Simulation summary

InAlN2 (space group Pmc21), -2.4% biaxial strain in the (010) plane / HSE06 / calculated smallest direct gap: 2.602 eV; vs measured: Al0.5In0.5N (alloy, wurtzite, P63mc): optical gap 2.56 eV (film, sputtered on sapphire, degenerate n-type 10^20-10^21 cm-3, Burstein-Moss shifted)
rhombohedral Bi₂BaNa₄ (space group R3̄m, #166) / r2SCAN / calculated smallest direct gap: 0.683 eV
Sr3SSe2 (space group P-3m1) / HSE06 / calculated smallest direct gap: 3.728 eV
rhombohedral Pb₃Sn₂Se₂Te₃ (space group R3m, #160), -1.6% [11̄00] uniaxial strain / PBEsol0 / calculated smallest direct gap: 0.930 eV